First-principles data

When Ga5P4Sb (I-4m2) is calculated with GW (G0W0@r2SCAN), the computed band gap is 1.56 eV.
When KNa2Au3Sb2 (R-3m) is calculated with r2SCAN meta-GGA, the computed band gap is 0.28 eV.
We ran r2SCAN+rVV10 on Sn3GeSe4 (Pm) (under uniaxial strain of -2.25% in the [010] direction) and found that its computed band gap is 0.64 eV.
When RbIF (I4/mmm) (on the lattice of CsIF) is calculated with HSE06 hybrid DFT, the computed band gap is 2.73 eV.
When TaNi2Si2 (I4/mmm) is calculated with HISS, the computed band gap is 0.00 eV.
When Nb3Mo2Ru (P4/mmm) is calculated with DFT-LDA, the computed band gap is 0.00 eV.
When V6Sn2O (P-3m1) is calculated with DFT (PBEsol), the computed band gap is 0.00 eV.
We ran r2SCAN meta-GGA on IrNiCu (I4mm) (5 GPa) and found that its computed band gap is 0.00 eV.